Crystal, System, Functional, Remark, Result
the reaction SiClCH3* → SiCH3* + Cl* on Si-terminated tetragonal WSi2(112), -, rev-vdW-DF2, -, "d_TS(Si-Cl), breaking bond 2.28 angstrom; rigid-slab imaginary frequency at the first-order saddle point, given as a positive number 66 cm⁻¹; net QTAIM charge on the adsorbate in the transition state -0.16 e; zero-point energy correction to the forward activation energy -0.01 eV"
H3PO4-mediated Si–N bond cleavage in the Si(OH)2F-NHSiH3 cluster model of SiN_x in water, "3 additional explicit water molecules, 1 M etchant, associative mechanism", ωB97M-V/SMD//B3LYP-D4, this method missed its lab check; ωB97M-V's Si-N barriers are far below those from measured etch rates, gas-phase electronic term ΔE‡_gas of the Gibbs energy of activation at 25 °C -113.1 kJ mol⁻¹; contribution of implicit solvation to the free energy of activation at 25 °C 76.8 kJ mol⁻¹; contribution of the zero-point energy change to the free energy of activation at 25 °C 8.9 kJ mol⁻¹; ΔH_therm contribution to ΔG‡(25 °C) -7.7 kJ mol⁻¹; −TΔ‡S (25 °C) 71.3 kJ mol⁻¹
the reaction NiCp(NO)(g) + 2 SiH3CH3(g) → NiSi2(s) + 1/3 CpH(g) + 2/3 C2H2(g) + HCN(g) + CO(g) + 10/3 H2(g) + 2 CH3(g), -, optB88-vdW//rev-vdW-DF2, "this method missed its lab check, putting depositions too far uphill", "electronic energy of reaction 4.77 eV; free energy change of the reaction at 200 °C, 1 bar of each gas 0.72 eV; free energy change of the reaction at 300 °C, 1 bar of each gas 0.00 eV; free energy change of the reaction at 400 °C, 1 bar of each gas -0.74 eV"
amorphous HfO2 with 6.7 OH/nm², "reaction O-H* + Hf(NEtMe)4 → O-Hf(NEtMe)3* + HNEtMe (Hf(NEtMe)4 = tetrakis(ethylmethylamido)hafnium) at a full inhibitor layer of aniline (bound by aniline + OH* → C6H6N* + H2O; 4.2 per nm²), cell footprint 1.19 nm²", r2SCAN+rVV10, "not checked against measurements; a surface atom is drawn up, over an unknown barrier; an unconfirmed saddle; crowded by its periodic images; one patch of a glass that a learned potential made", activation energy E_a referenced to the adsorbed state 2.22 eV
amorphous In-Zn mixed oxide with a molar In-to-Zn ratio of 1:1, "Zn atom (bonded to 4 O; 3.20 Å from the defect) at an O vacancy (charge +2; the missing O was bonded to 2 In and 2 Zn; nearest metals Zn at 2.1 Å, In at 2.3 Å, In at 2.5 Å, Zn at 3.0 Å and Zn at 3.1 Å)", LAK on r2SCAN geometries, "such values missed their lab check; a learned potential made the glass; the sign means little, as η is near 1", ⁶⁷Zn NQCC (C_Q) 22.0 MHz
non-crystalline Al2SiO5, "one He atom, most stable site in a single supercell, center 2.96 Å from the nearest unperturbed host atom, shortest guest–host distance d(He–O) = 2.97 Å", rev-vdW-DF2 on r2SCAN+rVV10 geometries, not checked against measurements; a learned potential made the glass, "solution energy (relative to the free gas, negative if bound) -0.06 eV"
Si-doped tetragonal Hf0.5Zr0.5O2 (P42/nmc) with 6.25% of the cation sites substituted, "+2% biaxial strain relative to the polar phase's (001) plane, lowest-energy orientation for this phase, one Hf15Zr15Si2O64 SQS cell", r2SCAN+rVV10, "the tetragonal cell is distorted, and is tetragonal only on average", ECN of Si 4.0; mean bond length of silicon atoms 1.673 angstrom; ECN of Hf 6.0; mean bond length of hafnium atoms 2.115 angstrom; ECN of Zr 6.3; mean bond length of zirconium atoms 2.141 angstrom
free pair of neutral cesium and osmium atoms, "lowest-energy state found, zero impact parameter, as a function of c.m. collision energy", scalar-relativistic CCSD(T), not checked against measurements, distance of closest approach at 1000 eV 0.767 angstrom; distance of closest approach at 3000 eV 0.564 angstrom
unsupported 7-cation-layer ZrO2 (110) slab cleaved from the monoclinic P21/c phase, clean surface, r2SCAN+rVV10, not checked against measurements, mean cation q_Bader (cation layer 1 from the higher-E_vac face) 2.58 e; mean cation q_Bader (cation layer 2 from the higher-E_vac face) 2.66 e; mean cation q_Bader (cation layer 3 from the higher-E_vac face) 2.68 e; mean cation q_Bader (cation layer 4 from the higher-E_vac face) 2.67 e; mean cation q_Bader (cation layer 5 from the higher-E_vac face) 2.67 e; mean cation q_Bader (cation layer 6 from the higher-E_vac face) 2.65 e
clean ruthenium (0001) surface, "reaction [C4H9S]* + AlCl3 → Cl* + [C4H9S]AlCl2* at a full inhibitor layer of butanethiol (bound by BuSH → C4H9S* + ½ H2; 5.7 per nm²), less one molecule per cell,, cell footprint 1.57 nm²", r2SCAN+rVV10, not checked against measurements; a higher saddle may lie on the way; an unconfirmed saddle, transition-state energy relative to the separated reactants -1.48 eV; activation energy E_a referenced to the adsorbed state 0.72 eV
amorphous indium gallium zinc oxide with an atomic ratio of In:Ga:Zn = 2:1:3, "O atom (neighbours Ga at 1.81 Å (which has 3 O), Ga at 1.83 Å (4 O), In at 2.18 Å (6 O); 3.02 Å from the defect) at an O vacancy (charge +1; the missing O was bonded to 1 Ga and 3 Zn; nearest metals Ga at 1.8 Å, Zn at 1.9 Å, Zn at 2.4 Å, Zn at 2.4 Å and Zn at 3.3 Å)", HSE06 on r2SCAN geometries, not checked against measurements; a learned potential made the glass; it may ionize in a larger cell; this form is never the stable one in HSE06, ¹⁷O isotropic hyperfine coupling constant -20.2 MHz; ¹⁷O HFC tensor principal value of least magnitude -10.0 MHz; ¹⁷O hyperfine coupling A_yy (intermediate-magnitude principal value) -10.4 MHz; ¹⁷O hyperfine tensor eigenvalue of greatest magnitude -40.1 MHz
electron-impact production of H⁺ from gaseous HBr with neutral Br and 2 free electrons in the final state, -, r2SCAN-D4//ωB97X-D3(BJ), not checked against measurements, thermochemical threshold at 0 K 17.30 eV
amorphous Ga2O3, "O atom (bonded to 4 Ga; 3.82 Å from the defect) at interstitial H (charge -1; as a hydroxyl; nearest metals Ga at 2.3 Å, Ga at 2.5 Å, Ga at 2.6 Å, Ga at 2.9 Å and Ga at 3.2 Å)", DFT-r2SCAN, "such values missed their lab check; a learned potential made the glass; metals trap two of the electrons, and in HSE06 such forms are almost never as stable as charge +1; includes a lasting rearrangement of the glass", NQCC C_Q for ¹⁷O 2.70 MHz; EFG tensor asymmetry 0.36
one added water molecule (whole or as two hydroxyls) in amorphous Ga-Zn oxide (Ga:Zn = 5:1), "at a site beside a void where it rests at charge 0 as two hydroxyls, with O bonded to Ga at 1.97 Å, Ga at 2.08 Å, Ga at 2.11 Å, and O bonded to Ga at 1.86 Å, Ga at 2.15 Å, Fermi level at the conduction band minimum, against water vapour", DD-PBE0, "a learned potential made the glass; not checked against measurements, and a related check on crystals missed; without dispersion; one site in one model", E_f (q = 0) -0.19 eV
C-type Sc2O3, Mg_i, DD-RSH-CAM, -, "d_min(Mg–O), q = +2 2.05 angstrom; d_min(Mg–O), q = +1 2.04 angstrom; d_min(Mg–O), q = 0 2.03 angstrom"
the reaction BHBr2* → BBr2* + H* on Mo(110), -, harmonic transition-state theory on optB88-vdW//rev-vdW-DF2, "the same calculation in rev-vdW-DF2 missed its lab check on barriers; only an estimate, as no saddle converged; a reactant or product has no intact minimum; further bonds break past the saddle", lg(k_fwd/s⁻¹) at 200 °C 8.5; lg(k_fwd/s⁻¹) at 300 °C 9.4; lg(k_fwd/s⁻¹) at 400 °C 10.1; log10 of the probability of reaction per surface impingement from the gas at 300 °C 0.0
the aqueous oxidation of the Ge-S bond of GeH2(OH)-SGeH3 (a cluster model of GeS2) by H2O2, "3 further explicit waters, etchant at 1 mol/L, multistep oxidation", ωB97M-V/C-PCM//B3LYP-D4, "this method missed its lab check; no saddle was found, so a constrained structure stands in for it", free energy of the Ge–O bond-forming transition state TS3 relative to the isolated reactants at 25 °C -88.0 kJ mol⁻¹
Fd-3m Ge_(1−x)Al_x with x = 0.463% (2.0×10²⁰ substitutional Al atoms per cm³), "periodic neutral impurities, r2SCAN lattice of the undoped host, spin-orbit coupling neglected, conduction band minimum taken at the L point", DFT-r2SCAN, not checked against measurements, Fermi level position below the valence band maximum of the undoped host at the same hole concentration with a jellium background 0.153 eV
Ru substituting for Al at the Σ5 (210)[001] symmetric tilt grain boundary in L12 Al3Sc, 0.89 at/nm² of solute, LAK + Landauer transport, the same calculation in r2SCAN missed its lab check on pure metals' clean boundaries; may not be converged, Δγ_GB (specific resistance change from the clean GB) 0.67 fΩ m²; ASR (area-specific resistance) 2.24 fΩ m²; mean reflection coefficient for electrons 56.2 %; Landauer conductance per unit cross-sectional area 0.2514 ×10¹⁵ S/m²
gaseous Se2⁺, "doublet, cation of: diselenium", ωB97X-D3(BJ), -, distance between the Se atoms 2.065 angstrom
Pca2₁ ZrO2 with Lu on 12.5% and Ta on 12.5% of the cation sites, "zero stress, single Zr24Lu4Ta4O64 SQS cell, homogeneous polarization switching with polar and spacer layers interchanged", r2SCAN+rVV10, this method missed its lab check; another path to the same state is lower; real films switch at far lower fields, "E_c,int from the path's maximum slope, forward direction 13.1 MV/cm; intrinsic coercive field for backward switching, from the steepest slope of the energy path 13.7 MV/cm"
reaction 8 AlH3(N(CH3)3)(g) + RuCl2(CO)3(g) → RuAl6(s) + 2 AlCl(g) + 8 N(CH3)3(g) + 3 CO(g) + 12 H2(g), -, CCSD(T) with measured sublimation enthalpies and rev-vdW-DF2's formation energy of the solid, -, reaction enthalpy at 298 K 0.51 eV
amorphous Ga-Zn mixed oxide with a molar Ga-to-Zn ratio of 2:1, "O atom (neighbours Ga at 1.86 Å (which has 4 O), Ga at 1.93 Å (5 O), Ga at 1.99 Å (4 O); 2.18 Å from the defect) at an O vacancy holding one H (charge -1; as H on metal; the missing O was bonded to 3 Ga; nearest metals Ga at 1.9 Å, Ga at 1.9 Å, Ga at 2.3 Å, Zn at 3.2 Å and Ga at 3.3 Å)", HSE06 ΔSCF on r2SCAN geometries, "not checked against measurements; a learned potential made the glass; metals trap two of the electrons, and in HSE06 such forms are almost never as stable as charge +1; without the cell's charged background, about 0.2 eV higher per unit of positive charge", O 1s core-level binding energy shift relative to the O average in the defect-free film 0.64 eV
layered hexagonal (held flat) Al0.67Sc0.33N with In on 4.17% of the cation sites, "stress-free, one quasi-random Al30Sc16In2N48 cell", DFT (LDA), not checked against measurements, energy referenced to the wurtzite polymorph 47.3 meV per formula unit